Formula	Symmetry	Theory	ε2^inter(0.5 eV)	ε2^inter(0.75 eV)	ε2^inter(1 eV)	ε2^inter(1.25 eV)	ε2^inter(1.5 eV)	ε2^inter(2 eV)
Sc4C	P-3m1	r2SCAN	19	15	15	14	16	14
Sc8AsTe4Se3	R-3m	r2SCAN	51	12	7.3	11	16	6.2
TmB2C2	P4/mbm	r2SCAN	20	16	4.9	2.4	1.4	5.9
Rh2CoScB	P4/mmm	r2SCAN	14	17	19	24	31	27